## monoclinic ZrO2(-111) hydroxylated to 4.5 bridged OH groups/nm², surface Zr atom (bonded to 6 O, and to C of the adsorbate; 1.6 Å below the adsorbate-free surface's top heavy atom) beside intact adsorbed Ru(EtCp)2, 0.75 nm⁻² coverage
PBEsol ΔSCF on r2SCAN+rVV10 geometries results
remark: its lab check passed, but had no case like this; less sure for a transition metal in a compound
core-level Zr 3d5/2 binding-energy shift (relative to the substrate's own line): -0.22 eV